DFT results

Crystal & Symmetry & Theory & Formation enthalpy [eV per atom] \\
\hline
AsKNa₂ & Fm3̄m, no. 225 & DFT (LDA) & -0.42 \\